DFT results

When Mg(i) in Ge (net charge +2 e) is calculated with PBEsol (remark: the host's gap nearly or wholly closes in this functional), the Mg–Ge bond-stretching force constant (4 nearest Ge neighbours) is 3.8 eV/Å² and the radial spring constant between magnesium and the 5th to 10th closest germanium atoms is 1.6 eV/Å².